Calculated properties

gas-phase formation of Si(OCH₃)₄ and CH₄ from Si(CH₃)(OCH₃)₃ and CH₃OH by protonolysis
functional: transition-state theory with Eckart tunneling on ωB97M-V//ωB97X-D3(BJ)
remark: this method missed its lab check on rates
log10 of the high-pressure-limit rate constant (cm³ molecule⁻¹ s⁻¹) at 100 °C: -38.1
log10 of the high-pressure-limit rate constant (cm³ molecule⁻¹ s⁻¹) at 200 °C: -33.4
log10 of the high-pressure-limit rate constant (cm³ molecule⁻¹ s⁻¹) at 300 °C: -30.3
log10 of the high-pressure-limit rate constant (cm³ molecule⁻¹ s⁻¹) at 400 °C: -28.0